formula; symmetry; functional; bandwidth of hyperbolic dispersion [eV]; CIE 1976 a,b chroma; CIELAB lightness; a* (redness/greenness); b*; lowest plasma energy ħω_p over all polarisations [eV]
Y3Ni; Cmcm; r2SCAN meta-GGA; 0.00; 2; 75; 1; -2; 1.70
Y3Mg3Pt4Au2; P-3m1; r2SCAN meta-GGA; 0.00; 23; 86; -3; 22; 6.16
CsCl-type ScAu; -; r2SCAN meta-GGA; 0.00; 19; 63; 18; 7; 5.91
CaNiCd2; Cmcm; r2SCAN meta-GGA; 0.00; 7; 84; -2; 7; 3.59